{"compound": "monoclinic BiSbSeTe2", "space_group": "C2/m", "system": "freestanding sheet, 1-layer", "method": "PBE0@PBE", "conduction band minimum below the vacuum level [eV]": 3.90}